First-principles data

Within RPBE, N diffusion along the coincidence interface of Rh(111) with Si-terminated 3C-SiC(111) (matched at 4:3 surface cells, rotated by 30°, SiC strained by 0.7% and 0.7%) (remark: the same calculation in r2SCAN missed its lab check; an idealized interface) is found to have an activation energy for diffusion along [-101] (including any defect formation energy) of 1.58 eV, an activation energy for diffusion along [1-21] (including any defect formation energy) of 1.58 eV, an activation energy in the easiest direction minus the bulk value of 0.45 eV and a minimum Q_gb plus segregation energy, relative to lattice diffusion of -0.49 eV. a single Pd adatom on Cu(100) was studied in RPBE (remark: the same calculation in r2SCAN+rVV10 missed its lab check on metal adatoms), where its adsorption energy referenced to the isolated gas-phase atom (negative if bound) equals -2.867 eV. Within RPBE//rev-vdW-DF2, HCOOH* → COOH* + H* on Ru(10-15) precovered with 2.2 tmm nm⁻² (1.35 nm² cell, tmm: trimethylenemethane) (remark: the layer has a lower arrangement that the search missed; the barrier may be too high, as the path starts above the reactants' lowest state; counts from the reactant's rearranged layer; the top may be too high, as its layer is in a higher form than the reactant's; the search may have missed a lower arrangement of the layer; any barrier to entering the layer is left out) is found to have an apparent activation energy relative to the gas-phase reactant of 0.10 eV. a short-circuited TiN(111)/Al0.67Sc0.33N(0001)/TiN(111) capacitor with a wurtzite film and Ti-terminated electrodes (8 cation planes thick, ordered alloy with zigzag chains of the rarer cation, rock-salt TiN strained to fit the film, single domain, with In in place of all the outermost cations at its top interface, polarized away from the top interface) was studied in RPBE on r2SCAN+rVV10 geometries (remark: not checked against measurements; the electrode is strained by up to 5.6%; an interface reacted), where its out-of-plane E-field in the film (negative if depolarizing) equals -1.2 MV/cm. A Ga atom (neighbours O at 1.89, 1.91, 1.93 and 2.09 Å; H at 1.62 Å; nearest metal Ga at 3.08 Å; 1.62 Å from the defect) at interstitial H (charge -1; as H on metal; nearest metals Ga at 1.6 Å, Ga at 2.3 Å, Ga at 2.8 Å, Ga at 2.9 Å and Zn at 3.0 Å) in amorphous gallium zinc oxide with an atomic Ga:Zn ratio of 5:1 was studied in r2SCAN meta-GGA (remark: such values missed their lab check; a learned potential made the glass; usually not the lowest form at this charge; the sign means little, as η is near 1), where its ⁷¹Ga quadrupolar coupling constant C_Q equals 12.3 MHz and its EFG tensor asymmetry equals 0.91. Within rev-vdW-DF2//r2SCAN+rVV10, the etch step *Cu + *OH + HBr(g) → *Cu-Br + H2O(g) (HBr turning OH into H2O; once the site has reacted with 1 HBr) on clean Cu2O(111) (1.24 nm² cell) (remark: not checked against measurements; a barrierless path may exist; a higher saddle may lie on the way; the saddle covers only a later part of the step; the saddle covers only part of the step; the surface is metastable, as it has a lower form) is found to have a ΔE‡_rev (adsorbed products → TS) of 1.41 eV. Within r2SCAN meta-GGA, V in Im-3m, no. 229 (in tension along [111], other stresses relaxed) is found to have a [1-10] lateral strain at a longitudinal tensile strain of 7.5% of -3.2 %, a [1-10] lateral strain at a longitudinal tensile strain of 10% of -4.2 %, a [1-10] lateral strain at a longitudinal tensile strain of 12.5% of -4.9 %, a [1-10] lateral strain at a longitudinal tensile strain of 15% of -5.5 %, a [1-10] lateral strain at a longitudinal tensile strain of 17.5% of -6.0 % and a [1-10] lateral strain at a longitudinal tensile strain of 20% of -6.4 %. Within HSE06 hybrid DFT, a pair made of a N atom occupying an O lattice site and an Y atom occupying a Hf lattice site (NO–YHf) in monoclinic HfO2 in P21/c, no. 14 (charge +3, spin 1/2, on the O site with 3 Hf at a mean 2.08 Å, about C1 symmetry, nucleus: O with 4 Hf at 2.12 to 2.26 Å, 2.53 Å from the atom with the most spin) is found to have a l = 1 component of the spin population in the atom's PAW sphere of 0.014 electrons. the decomposition of adsorbed Rh(CH2CHCH2)(CO)2 to adsorbed Rh(CH2CHCH2)(CO) and CO over the rhodium (111) surface with 7.9 preadsorbed CO per square nanometer (1.01 nm² cell) was studied in RPBE//rev-vdW-DF2, where its apparent activation energy relative to the gas-phase reactant equals 0.94 eV and its ΔE_TS relative to the clean surface (gas-phase reference for both) equals 2.35 eV. Within B3LYP-D4/C-PCM, the third intermediate (INT3) in the aqueous cleavage of the Si-N bond of SiF3-NHSi(CH3)3, a cluster model of SiCN, by the HF2⁻ anion (3 further explicit waters, etchant at 1 mol/L, associative path; at this point: adduct) is found to have a d(Si–N) for the bond to the leaving group of 1.953 Å, a new-bond length d(Si–O) of 1.845 Å and an angle between the newly formed bond and the leaving-group bond of 89 degrees. A Gd atom occupying an Al lattice site (GdAl) in zinc blende AlSb was studied in r2SCAN+rVV10, where its unpaired electron count excluding 4f shells at charge +1 equals 1, its unpaired electron count excluding 4f shells at charge 0 equals 0.0 and its unpaired electron count excluding 4f shells at charge -1 equals 1. B-site Ge in the core of the 90° B-core Shockley partial in BAs in F-43m, no. 216 (Burgers vector 1/6⟨112⟩, line along ⟨110⟩, glide plane (111), core structure: glide set, with the double-period reconstruction, one defect per 13.5 Å of line) was studied in HSE06 on r2SCAN geometries (remark: the same calculation in r2SCAN missed its lab check in Si; includes the potential of a charged line, which depends on the cell), where its defect–dislocation binding energy for q = +1, positive for attraction equals 1.62 eV. Within r2SCAN+rVV10, the band of the C-C stretch of CH bonded to two C and Hf (mixed with the bend of CH bonded to two C and Hf; the 2nd highest in wavenumber of 4 such; 2 modes per cell) at the reacting site after the step O-H* + Hf(MeCp)2Me(OMe) → O-Hf(MeCp)2(OMe)* + CH4 on α-Al2O3(0001) (hydroxylated, bridging OH: 15.3 nm⁻²) (1.4 nm² cell) (remark: the product may have lower forms) is found to have an assigned motion's contribution to the vibrational band of 62 %. Within HSE06 + one-dimensional multiphonon theory, a pair made of substitutional B and H in an interstitial position (B_C–H_i) in cubic diamond (C) (net spin 1 μB at charge -1 and 0 μB at charge -2) (remark: the pair isn't bound at some charges; such values missed their lab check badly, and real capture can be far faster) is found to have a direct multiphonon-emission cross section for conduction-band electron capture at 300 K, q = -1 of 2.7e-19 cm², a direct multiphonon-emission cross section for conduction-band electron capture at 150 K, q = -1 of 2.9e-20 cm², a direct multiphonon-emission cross section for conduction-band electron capture at 450 K, q = -1 of 7.3e-19 cm², a nonradiative electron capture coefficient at 300 K, direct multiphonon emission, for a center initially in charge state -1 of 4.5e-12 cm³/s and an E_a of the electron capture cross section around 300 K, defect initially in charge state -1 of 0.07 eV. Within r2SCAN on r2SCAN+rVV10 geometries, a C atom (bonded to 3 H and C; C-C 1.51 Å) of intact adsorbed acetylacetone (enol) on pristine Pt(111) (coverage 0.94 per nm²) is found to have a Bader charge on C in the ground state of 0.02 e, a Bader charge of C with the core hole (hole charge included) of -1.10 e and a Bader electron gain ΔN of the adsorbate in response to core ionization (overestimates the transferred charge) of 0.59. A vacant Ga site (VGa) in zinc blende GaP (net spin 2 μB at charge -1 and 1 μB at charge -2) was studied in r2SCAN meta-GGA (remark: the carrier changes its orbital on the way; such barriers missed their lab check, and real ones can be far lower), where its Marcus electron-capture barrier, q = -1 equals 1.89 eV and its activation barrier for capture of a hole at charge -2, Marcus model equals 0.42 eV. A pair made of a Nb atom occupying a Zr lattice site and a Sr atom occupying a Zr lattice site (NbZr–SrZr) in monoclinic ZrO2 (charge 0, spin 1/2, about C1 symmetry, nucleus: Zr with 7 O at 2.03 to 2.25 Å, 3.12 Å from the atom with the most spin) was studied in PBEsol on HSE06 geometries (remark: this charge is never the stable one; the isotropic part is numerically unsure by about 3 MHz; the isotropic part lacks core polarization), where its ⁹¹Zr isotropic hyperfine coupling constant equals 4.47 MHz. wurtzite AlN with As on 2.08% of the anion sites (stress-free, Al48N47As cell) was studied in HSE06 on r2SCAN+rVV10 geometries (remark: this method missed its lab check), where its theoretical energy band gap (counting any defect levels) equals 4.4 eV. A pair made of a F atom occupying an O lattice site and a W atom occupying a Hf lattice site (FO–WHf) in ZrHfO4 in Pc, no. 7 (polar orthorhombic phase, Hf and Zr in alternate (001) planes, charge -1, spin 1, on the O site with 2 Hf and 1 Zr at a mean 2.11 Å, about C1 symmetry, nucleus: F with 1 Zr at 2.29 Å, 1 Hf at 2.30 Å, 1 W at 2.32 Å and 2 O at 2.52 to 2.58 Å, part of the defect, 2.32 Å from the atom with the most spin) was studied in HSE06 hybrid DFT (remark: in a test radical the isotropic part was over 25% off the all-electron value), where its a_iso(¹⁹F) equals 38.7 MHz and its ¹⁹F dipolar hyperfine coupling T (A∥ = A_iso + 2T) equals 7.25 MHz. interstitial O near the interface of amorphous ZrO2 on amorphous Al2O3 (5.3 Å into the amorphous ZrO2 from interface 1, bonded to 1 O + 2 Zr at charge +2, bonded to 3 Zr at charge -2) was studied in HSE06 hybrid DFT (remark: one site in one model; the glass itself may hold the carrier; the defect moves or rebonds away from this site; this method missed its lab check; includes rebonding), where its ΔQ = (Σ m_i ΔR_i²)^½ between charge states +2 and +1 equals 11.6 amu^½ Å. The reaction O-Ni(dmap)* + H2O → O-Ni(OH)* + Hdmap (co-reactant's ligand exchange; following O-H* + Ni(dmap)2 → O-Ni(dmap)* + Hdmap; the grafted Ni is bonded to one O of the surface; dmap = 1-dimethylamino-2-propoxo) on α-cristobalite SiO2(101) surface with a single-silanol density of 4.9 nm⁻² (1.63 nm² cell) was studied in transition-state theory on RPBE//r2SCAN+rVV10 (remark: r2SCAN+rVV10 missed its lab check on barriers; a higher saddle may lie on the way; the products lie above the transition state; the reference surface isn't in its lowest form; the reference surface relaxed to a lower form), where its common logarithm of the rate constant in s⁻¹ for the adsorbed reactant to cross the barrier at 300 °C equals 7.8 and its common logarithm of the rate constant in s⁻¹ for the adsorbed reactant to cross the barrier at 400 °C equals 8.5. γ-InSe:Br (R3m) with 2% of Se replaced by Br (3.4 × 10^20 cm^-3) (bulk layered crystal, periodic array of neutral dopants, site beside 3 In (in its layer's upper half, along z), at the undoped r2SCAN+rVV10 lattice, site symmetry 3m, no spin-orbit coupling) was studied in LAK on r2SCAN+rVV10 geometries (remark: the same calculation in HSE06 missed its lab check; another form is close in energy, and other methods may prefer it; the sampled k-points may miss some valleys), where its shift of the absorption edge to higher energy in the dopant-free host with the same number of extra electrons in jellium equals 0.695 eV, its m*_e,opt of the undoped host at matched carrier density with jellium compensation equals 0.321 m_e and its bare plasma frequency ω_p of the dopant-free host with equally many electrons in jellium equals 1.21 eV. An O atom (neighbours Ga at 1.88 Å (which has 4 O), Zn at 1.97 Å (4 O), Zn at 1.99 Å (4 O), Zn at 2.13 Å (5 O)) in amorphous In-Ga-Zn-O (In:Ga:Zn = 1:1:2) (defect-free, quenched sample 8, 1 eV broadening, energy scale calibrated to ZnO's measured peak) was studied in r2SCAN with half a core hole (remark: such values missed their lab check; a learned potential made the glass), where its O K-edge XANES onset energy at σ = 0.25 Mb equals 532.59 eV, its intensity-weighted mean energy of the O K-edge absorption (528–548 eV) equals 539.04 eV, its energy of the 1st of 3 peaks in the oxygen K-edge X-ray absorption spectrum equals 535.0 eV, its E_peak (O K-edge XAS, 2nd of 3 peaks) equals 537.7 eV and its hν at O K-edge XAS peak 3 of 3 equals 542.6 eV. Within HSE06 hybrid DFT, a pair made of an Al atom occupying a Si lattice site and a F atom occupying an O lattice site (AlSi–FO) in HfSiO4 in I41/amd, no. 141 (charge -1, spin 1/2, about Cs symmetry, nucleus: Hf with 7 O at 2.14 to 2.32 Å and 1 F at 2.23 Å, with the most spin) (remark: this charge is never the stable one) is found to have a Voronoi spin population of the atom of 0.672 electrons, an integrated s spin density inside the atomic PAW sphere of 0.002 electrons, a l = 1 component of the spin population in the atom's PAW sphere of 0.004 electrons and an atomic d spin population ρ_d (PAW sphere) of 0.660 electrons. the reaction AlHI2* → AlHI* + I* on Al/Cu-terminated θ-CuAl2(101) was studied in harmonic transition-state theory on optB88-vdW//rev-vdW-DF2 (remark: the same calculation in rev-vdW-DF2 missed its lab check on barriers), where its base-10 logarithm of the forward reaction rate constant in s⁻¹ at 200 °C equals 12.3, its base-10 logarithm of the forward reaction rate constant in s⁻¹ at 300 °C equals 12.3, its base-10 logarithm of the forward reaction rate constant in s⁻¹ at 400 °C equals 12.3, its lg(k_rev/s⁻¹) at 300 °C, site-normalised, unit coverages equals 11.8 and its log10 of the reactive uptake coefficient per gas-surface collision at T = 300 °C equals 0.0. Within r2SCAN meta-GGA, the V_B–H complex in HfB2 in P6/mmm, no. 191 (H next to 1 B) (remark: rough, from a coarse k-mesh) is found to have an Ω_rel of 1.1 Å^3. Within r2SCAN+rVV10//rev-vdW-DF2, the reaction MoI4* → MoI3* + I* on Si-terminated tetragonal MoSi2(112) precovered with 16.9 Si per nm² (1.24 nm² cell) (remark: the same calculation in rev-vdW-DF2 missed its lab check on clean surfaces' barriers; the layer has a lower arrangement that the search missed; the surface itself rearranges; counts from the reactant's rearranged layer) is found to have an apparent activation energy relative to the gas-phase reactant of -3.40 eV. Within transition-state theory on rev-vdW-DF2 with r2SCAN+rVV10's prefactor, Co adatom on clean wz-ZnO(10-10), single-adatom limit (remark: the same calculation in r2SCAN+rVV10 missed its lab check on barriers; the search for paths was incomplete; a saddle lies slightly off the traced path; functionals disagree on its spin) is found to have a hop frequency per pathway in the second easiest direction at 25 °C of 5e-16 s⁻¹, a hop frequency per pathway in the second easiest direction at 100 °C of 2.1e-10 s⁻¹, a hop frequency per pathway in the second easiest direction at 250 °C of 0.00053 s⁻¹ and a hop frequency per pathway in the second easiest direction at 400 °C of 1.9 s⁻¹. Be on Ga's site next to interstitial Li in β-Ga2O3 in C2/m (charge 0, at a 4-fold site of Ga, Cs symmetry, local vibrational mode: the highest of 2) was studied in r2SCAN meta-GGA (remark: its lab check passed, but had no case like this), where its harmonic vibrational frequency equals 978 1/cm. Within transition-state theory with Eckart tunneling on ωB97M-V//ωB97X-D3(BJ), the gas-phase oxidative addition Ir(CH2CHCH2)(CO)2 + CH3OH → IrH(CH2CHCH2)(CH3O)(CO)2 (remark: this method missed its lab check on rates; may be far slower at low pressure) is found to have a high-pressure-limit log₁₀(reaction efficiency per collision) at 100 °C of -24.1, a high-pressure-limit log₁₀(reaction efficiency per collision) at 200 °C of -20.2, a high-pressure-limit log₁₀(reaction efficiency per collision) at 300 °C of -17.7 and a high-pressure-limit log₁₀(reaction efficiency per collision) at 400 °C of -15.8. The reaction Si-O + CH3OH → Si-OCH3 + H-O of one molecule with one Si-O bond in a-SiOCN (11 at.% H, Si40O40N18C10H14 supercell) (at one 1.6 Å bond picked as typical, with the attacked Si bonded to 3 O and 1 C, and the leaving O to 2 Si at an angle of 120° to the bond, in the product) was studied in r2SCAN+rVV10 (remark: the glass is a bond-switching model; other bonds change too; the attacked bond doesn't fully break), where its Si–O distance for the scissile bond (attacked to departing atom) equals 1.77 Å, its separation between the Si under attack and the incoming molecule's O equals 1.74 Å, its distance d(O–H) between the molecule's O and the H being transferred equals 3.27 Å and its leaving O–transferred H separation equals 0.98 Å. the C54 TiSi2(001)/TiN(111) (N-terminated) coincidence interface with S at a substitutional Si site (substituting for Si 2.5 Å from the interface plane, one solute atom per 1.38 nm², matched at 7:19 surface cells, rotated by 4.2°, TiN strained by -3.1% and -3.6%, with a the shortest axis and c the longest) was studied in r2SCAN meta-GGA (remark: not checked against measurements; an idealized interface, with no sites tried inside the TiN), where its segregation energy E_seg (zero: solute substituting in bulk TiSi2, negative: bound) equals -0.63 eV.